Calculated properties

short-circuited Ti(0001)/wurtzite ZnO(0001)/Ti(0001) capacitor, 8 cation planes, hcp Ti clamped to the film's in-plane lattice parameter, single-domain film / LDA on r²SCAN+rVV10 geometries (remark: the same calculation in HSE06 missed its lab check; an electrode reconstructed; an interface reacted; carriers spilled into the film in r2SCAN+rVV10, so barriers and fields reflect a pinned band edge, not the interface) / electron barrier (interface that the polarization points away from) -0.92 eV / electron barrier (interface that the polarization points toward) -0.42 eV / hole barrier (interface that the polarization points away from) 1.67 eV / hole barrier (interface that the polarization points toward) 1.18 eV
the reaction H2* → 2 H* on Mo(321) precovered with 6.3 I per nm², 1.11 nm² cell / RPBE//rev-vdW-DF2 (remark: getting through the layer probably has a higher barrier; the saddle is mainly another motion than the bond's breaking; it binds differently on the clean surface) / energy of the transition state less that on the clean surface, both relative to the gas 0.49 eV
β-Si3N4(0001) with 6.0 NH2 and 6.0 NH per nm², band of the antisymmetric N-H stretch of NH2 bonded to Hf (the higher in wavenumber of 2 such; one mode per cell) at the reacting site before the step N-HfCl(NH2)2* + NH3 → N-Hf(NH2)3* + HCl (earlier: HfCl4 binds at N-H and loses Cl as HCl, then NH3 replaces the grafted group's Cl with NH2, releasing HCl (twice)), 1.5 nm² cell / r²SCAN+rVV10 (remark: not checked against measurements) / infrared intensity (per cell, field normal to the surface) 0.5 km/mol
MgZnO2 (Pmc21) with Al replacing 12.5% of the Zn atoms, i.e. 2.6×10²¹ Al atoms per cm³, ordered alloy host at its undoped r2SCAN lattice constants, with a periodic neutral impurity array / r²SCAN (remark: not checked against measurements) / mean linear lattice strain if the cell were freed 0.050 % / lattice strain along a if the cell were freed -0.021 % / lattice strain along b if the cell were freed -0.022 % / lattice strain along c if the cell were freed 0.192 % / linear lattice strain per dopant density 0.19 Å³ / calculated change in the band gap from the dopants' lattice strain alone -0.007 eV
Al(CH3)2 on the Al/Rh-terminated RhAl(110) surface at an initial Rh adatom coverage of 15.8 nm⁻², 1.01 nm² surface supercell / rev-vdW-DF2 (remark: an adsorbed state may be short-lived) / shortest bond from adsorbate Al to surface Rh 2.45 Å / shortest bond from adsorbate C to surface Rh 2.17 Å / longest Al-C bond length within the adsorbate 2.28 Å / longest C-H bond length within the adsorbate 1.11 Å
adsorbate-free Ir(111), band of the symmetric C-H stretch of CH3 bonded to Si (2 modes per cell) at the reacting site after the step SiMe3* → SiMe2* + Me* (earlier: SiMe3(NMe2) dissociates at its bond to NMe2), 1.0 nm² supercell / r²SCAN+rVV10 (remark: the product may have lower forms) / mean length of the stretching bonds 1.096 Å / Cartesian force constant between the bond's two atoms (along the bond) 29.4 eV/Å²
HBr on zinc-blende ZnS(110) covered by one H2S per top-layer Zn, one third dissociated to SH + H, coverage 0.82 per nm², reacted: split into Br (on Zn) and H (on S), 1 Br-H bond opened / HSE06-D3//r²SCAN+rVV10 (remark: not checked against measurements; other products may be lower) / reactive adsorption energy from the gas (negative if exothermic) -0.73 eV
5-layer stack of BN in Ab Bc Cb Ac Cb stacking, sites labeled bottom to top, uppercase for anions and lowercase for cations / rev-vdW-DF2 (remark: not checked against measurements; this method probably binds layers somewhat too strongly) / interlayer binding energy (per interface) 21.26 meV/Å²
the reaction Si3H8* → SiH3SiHSiH3* + H* on Si-terminated TaSi2(10-12) precovered with 7.9 CH3 per nm², 1.53 nm² cell / optB88-vdW//rev-vdW-DF2 (remark: the same calculation in rev-vdW-DF2 missed its lab check on clean surfaces' barriers; the surface itself rearranges; the layer rearranges into a higher form than its reference, and a lower one may exist; an adsorbed state may be short-lived; the layer has a lower arrangement that the search missed; the saddle has no imaginary mode on a rigid slab; counts from the reactant's rearranged layer; the top may be too high, as its layer is in a higher form than the reactant's; the saddle is mainly another motion than the bond's breaking; further bonds break past the saddle) / reverse activation barrier from the separately adsorbed products 2.06 eV
Si(100)-(2×1), with one H on each dimer atom, reaction Si-H* + AlMe3 → Si-Me* + AlHMe2 (ligand's swap with surface hydrogen), 1.18 nm² cell / transition-state theory on HSE06-D3(BJ)//r²SCAN+rVV10 (remark: not checked against measurements) / log10 of the rate constant of crossing the barrier in s⁻¹ (from the adsorbed state, 300 °C) 3.4 / log10 of the rate constant of crossing the barrier in s⁻¹ (from the adsorbed state, 400 °C) 4.6
wurtzite aluminum nitride, complex formed by hafnium replacing aluminum and a nitrogen vacancy, charge -2, atom: N with 3 Al at 1.85 to 1.89 Å and 1 Hf at 2.18 Å, 2.2 Å from the defect / PBEsol ΔSCF on r²SCAN geometries (remark: such values missed their lab check) / core-level N 1s binding-energy shift (relative to the perfect crystal) -1.20 eV
Si0.5Ge0.5(100)-(2×1) with one H on each dimer atom, then O added at 1.6 per nm², recoil ejection of SiH from the surface, single trajectory, 11.69 eV kick to the whole SiH group along the outward normal (2 Si-Ge and 1 Si-O surface bonds, Si 1.36 Å below the topmost atom), 1.22 nm² surface cell at 0 K / r²SCAN molecular dynamics / force pulling the SiH back (at 6.11 fs) 4.41 eV/Å / force pulling the SiH back (at 12.92 fs) 6.11 eV/Å / force pulling the SiH back (at 19.96 fs) 4.47 eV/Å / force pulling the SiH back (at 30.08 fs) 3.05 eV/Å / force pulling the SiH back (at 42.14 fs) 1.55 eV/Å / force pulling the SiH back (at 56.86 fs) 1.21 eV/Å
titanium (P63/mmc), free-standing wire, 0.42 nm across and running along [10-10],, 4 atoms in one repeat length / r²SCAN (remark: magnetic here, unlike the bulk, perhaps spuriously; a lower magnetic state may have been missed) / largest atomic magnetic moment 1.30 μB / net sum of the atomic magnetic moments (per 4-atom cell) 5.20 μB
ordered Hf0.5Zr0.5O2 (Pc), complex formed by aluminum replacing hafnium and tantalum replacing hafnium, polar orthorhombic phase, Hf and Zr in alternate (001) planes, charge -1, spin 1/2, about C1 symmetry, nucleus: Hf with 7 O at 2.04 to 2.26 Å, 3.78 Å from the atom with the most spin / HSE (remark: hardly checked against measurements for such a metal; the isotropic part lacks core polarization) / isotropic ¹⁷⁷Hf hyperfine coupling a 2.36 MHz / axial ¹⁷⁷Hf hyperfine coupling b (A∥ = a + 2b) 0.38 MHz
amorphous InGaZnO4 with 6.9 OH per nm², band of the Mo-Cl stretch of Cl bonded to Mo (mixed with the In-O stretch of OH bonded to Ga and In; one mode per cell) at the reacting site before the step O-MoO2Cl* + H2O → O-MoO2(OH)* + HCl (earlier: MoO2Cl2 binds at O-H and loses Cl as HCl), 1.2 nm² cell / r²SCAN+rVV10 (remark: not checked against measurements; one small patch, and a learned potential made the glass; less sure, as it couples to atoms that were held) / infrared intensity (per cell, field normal to the surface) 9.3 km/mol
amorphous ternary oxide containing indium and zinc in a mole ratio of 1 to 3, O atom (bonded to 1 In and 3 Zn at 1.98 to 2.16 Å), defect-free quenched configuration #5 / r²SCAN with semicore states (remark: such values missed their lab check; a learned potential made the glass) / quadrupole coupling C_Q of ¹⁷O -1.96 MHz
Ni(PF3)4 adsorbate on Ni2Al3(10-11), Al-terminated / rev-vdW-DF2 / Ni-P bond length within the adsorbate 2.10 Å / longest F-P bond length within the adsorbate 1.59 Å
gas-phase protolysis Pt(CH3)(NH2)2Cp + NH3 → Pt(NH2)3Cp + CH4 / ωB97X-D3(BJ) (remark: a ground state's spin is unsure) / Pt-N distance (new bond in the first product) 2.03 Å / Pt-N Mayer bond order (new bond in the first product) 0.90 / Hirshfeld charge on the Pt in the first product 0.58 e
Ge(111), with one H on each top Ge atom, ordered monolayer of the alkyne C12H5F17 (Ge-H* + R-C≡CH → Ge-CH=CHR*, R = 1H,1H,2H,2H-perfluorodecyl), 2.89 molecules per nm², 2 per cell / rev-vdW-DF2 (remark: this kind of calculation missed its lab check; such tilts were far too large) / mean tilt of the tails from the surface normal 46 degrees
GaN (P63mc), interstitial Be at the threading edge (a-type) dislocation, Burgers vector 1/3⟨11-20⟩, line along [0001], glide plane (1-100), core structure: 8 ring, one defect per 10.4 Å of line / HSE06 on r²SCAN geometries (remark: the same calculation in r2SCAN missed its lab check in Si; the clean core has a lower form, which was corrected for; the core shifts or is rebuilt, so it depends on the defects' spacing) / binding energy to the dislocation (positive if they attract, Fermi level 0.65 eV above the valence band) 3.36 eV / binding energy to the dislocation (positive if they attract, Fermi level 2.84 eV above the valence band) 7.91 eV
silicon carbide (P63mc), Si recoil, one simulation of a 81 eV primary knock-on atom with 4 bonds to carbon on one of the crystallographically distinct 4H sites, supercell of 192 atoms at 0 K, launched in the [1 -0.61 -0.39 0.7] direction, 33° from head-on to a bonded atom, along a line missing the silicon atom 3.0 Å ahead by 0.7 Å / r²SCAN molecular dynamics / distance of the struck atom from its site (at 36.33 fs) 3.10 Å / distance of the struck atom from its site (at 55.3 fs) 3.00 Å / distance of the struck atom from its site (at 81.65 fs) 2.81 Å / distance of the struck atom from its site (at 123.23 fs) 2.64 Å / distance of the struck atom from its site (at 183.44 fs) 0.72 Å / distance of the struck atom from its site (at 276.44 fs) 0.45 Å
MgZnO2 (Pmc21) with Nb replacing 6.25% of the Zn atoms, i.e. 1.3×10²¹ Nb atoms per cm³, atomically ordered alloy, neutral dopants on a regular lattice, r2SCAN cell of the dopant-free crystal, SOC off / HSE06 on r²SCAN geometries (remark: not checked against measurements) / dopant scattering potential for electrons (rms matrix element times cell volume, between states 0.74 Å⁻¹ apart and 1.26 eV from the band edge) 50 eV Å³
single O atom on a freestanding 1H-WSe2 monolayer with one Se vacancy in the top surface / RPBE-D3(0) on r²SCAN+rVV10 geometries (remark: barely checked against measurements; a lower site may be missing) / binding energy (at its deepest site, against the free atom, positive if bound) 7.00 eV / energy relative to ½ O2 (at its deepest site) -4.12 eV / energy relative to an adatom on the pristine sheet (at its deepest site) -4.52 eV
ordered Mg0.5Zn0.5O (Pmc21), fluorine interstitial defect, ordered alloy / r²SCAN (remark: a lower state may be missing) / unpaired electrons (charge 0) 1 / unpaired electrons (charge -1) 0.0
amorphous indium gallium zinc oxide with an atomic ratio of In:Ga:Zn = 4:1:1, In atom (with a share of the trapped electrons; neighbours O at 2.12, 2.15 and 2.21 Å; nearest metal In at 2.99 Å; 1.71 Å from the defect) at an O vacancy with one H 4.0 Å away (charge -1; as H on metal; the missing O was bonded to 4 In; the metals nearest to the vacant site are In at 1.7 Å, In at 1.9 Å, In at 2.0 Å, Zn at 3.7 Å and Ga at 3.8 Å) / r²SCAN (remark: a learned potential made the glass; metals trap two of the electrons, and in HSE06 such forms are almost never as stable as charge +1) / gain of s electrons in the atom's sphere (relative to the same atom without the defect) 0.16
Br-covered W(110) at a coverage of 7.1 Br atoms/nm², starting from the clean surface, surface unit cell of 0.85 nm² / r²SCAN+rVV10 / mean Bader charge (added Br bonded to 3 W) -0.52 e / mean Br-W bond length (added Br bonded to 3 W) 2.734 Å
As dangling bond (back-bonded to two Ga and one Al) near the Al2O3/As-terminated GaAs(001) interface, 1.0 Å into the GaAs from interface 2, the lower As-terminated (001) face of GaAs against Al2O3, total charge 0, reaction: As-H + H2O → As-OH + H2 / r²SCAN (remark: one path at one site in one model; more than one step, with one saddle converged; only H's modes are counted; not checked against measurements) / zero-point correction to the forward barrier (with hydrogen) 0.014 eV / zero-point correction to the forward barrier (with deuterium) 0.010 eV / zero-point correction to the reverse barrier (with hydrogen) 0.050 eV / zero-point correction to the reverse barrier (with deuterium) 0.035 eV / zero-point correction to the reaction energy (with hydrogen) -0.036 eV / zero-point correction to the reaction energy (with deuterium) -0.025 eV
zircon-type hafnium silicate, complex formed by silicon on the hafnium site and a hafnium vacancy, charge 0, spin 1, about C1 symmetry, nucleus: Si with 4 O at 1.59 to 1.67 Å, part of the defect, 3.97 Å from the atom with the most spin / r²SCAN on HSE06 geometries (remark: the isotropic part lacks core polarization) / isotropic ²⁹Si hyperfine coupling a 0.10 MHz / axial ²⁹Si hyperfine coupling b (A∥ = a + 2b) -0.19 MHz
aqueous cleavage of the Si-O bond of Si(SiH3)3-OH (a cluster model of silicon) by F⁻, with 3 extra explicit water molecules and 1 M etchant, via an associative route / ωB97M-V/SMD//B3LYP-D4 (remark: this method missed its lab check) / electronic energy of the product complex relative to the separated reactants 15.8 kJ/mol
TaN (P-62m), Mg migration by the vacancy mechanism, on Ta's site, paired with a vacancy of Ta / r²SCAN / Bader charge of Mg (in the lowest state) 1.73 e / magnetic moment of Mg (in the lowest state) 0 μB / relaxation volume (in the lowest state) -4.2 Å³ / shortest Mg-N distance (in the lowest state) 2.19 Å
gas-phase dissociative ionization e⁻ + PtCl2(PMe3) → PtCl2⁺ + PMe3 + 2 e⁻ / ωB97M-V//ωB97X-D3(BJ) (remark: not checked against measurements) / thermochemical threshold energy at 0 K 13.60 eV
the reaction Ru(tmm)(CO)3* → Ru(tmm)(CO)2* + CO* on Ru(10-15) precovered with 8.9 NH per nm², 1.69 nm² cell, tmm: trimethylenemethane / optB88-vdW//rev-vdW-DF2 (remark: the same calculation in rev-vdW-DF2 missed its lab check on clean surfaces' barriers; the clean surface's value is doubtful) / energy of the transition state less that on the clean surface, both relative to the gas 2.77 eV